{"compound": "barium triselenide (BaSe3)", "space_group": "Cmcm, no. 63", "system": "(001) face, 11.7 Å thick film", "method": "PBEsol", "γ_surf [J m-2]": 0.24}
{"compound": "HfTa2Nb2(11-20) surface", "space_group": "R-3m, no. 166", "system": "11.7 Å thick film", "method": "r2SCAN+SOC", "remark": "doubtful: it includes the strain energy of another functional's geometry", "γ_surf [J m-2]": 2.25}
{"compound": "NbZnGa(100) surface", "space_group": "P4/nmm, no. 129", "system": "7.3 Å thick film", "method": "optB88-vdW", "remark": "doubtful: it includes the strain energy of another functional's geometry", "γ_surf [J m-2]": 2.04}
{"compound": "Pb4SnS2Se3(11-20) surface", "space_group": "R-3m, no. 166", "system": "4.2 Å thick film", "method": "SevenNet-0 (machine-learned potential)", "γ_surf [J m-2]": 0.14}
{"compound": "CaGa2Al", "space_group": "Pnma", "system": "(001) surface, 5.6 Å film", "method": "SevenNet-0 (machine-learned potential)", "γ_surf [J m-2]": 0.60}
{"compound": "Sr2ScBiO6", "space_group": "R-3", "system": "(11-20) surface, 5.8 Å film", "method": "HSE06", "γ_surf [J m-2]": 1.01}
{"compound": "RhPt8Pd2(001) surface", "space_group": "C2/m, no. 12", "system": "11.9 Å thick film", "method": "PBEsol", "γ_surf [J m-2]": 2.22}
{"compound": "Fe2Co(10-10) surface", "space_group": "P-3m1, no. 164", "system": "3.4 Å thick film", "method": "SevenNet-l3i5 (machine-learned potential)", "remark": "doubtful", "γ_surf [J m-2]": 2.28}
{"compound": "Ag7Cu2(100) surface", "space_group": "C2/m, no. 12", "system": "8.6 Å thick film", "method": "PET-MAD-S 1.6 (machine-learned potential)", "γ_surf [J m-2]": 1.30}
{"compound": "Ti4Ru5Sn(110) surface", "space_group": "P4/mmm, no. 123", "system": "4.3 Å thick film", "method": "HISS", "remark": "doubtful: it includes the strain energy of another functional's geometry", "γ_surf [J m-2]": 2.67}
{"compound": "PbTe2(001) surface", "space_group": "Pnnm, no. 58", "system": "7.1 Å thick film", "method": "SCAN", "remark": "doubtful: it includes the strain energy of another functional's geometry", "γ_surf [J m-2]": 0.29}
{"compound": "CsRbTlSb", "space_group": "Imm2", "system": "(100) surface, 6.9 Å film", "method": "r2SCAN", "γ_surf [J m-2]": 0.29}